Computed values

[SOGGA] Ir₂ZnGe in Fm-3m: second-order elastic constant C44 = 81.25 GPa, isotropically averaged Drude plasma energy = 4.852 eV, direction-averaged ρλ = 16.14 10⁻¹⁶ Ω m², Poisson's ratio (Voigt–Reuss–Hill average) = 0.402, longitudinal sound speed in the polycrystalline material = 4.529 km s⁻¹, aggregate shear-wave velocity VS = 1.835 km s⁻¹
[LDA] LiHfRhPb in F-43m: second-order elastic constant C44 = 84.28 GPa, Poisson's ratio (Voigt–Reuss–Hill average) = 0.311, longitudinal sound speed in the polycrystalline material = 4.214 km s⁻¹, aggregate shear-wave velocity VS = 2.208 km s⁻¹, θD from elastic constants = 289.5 K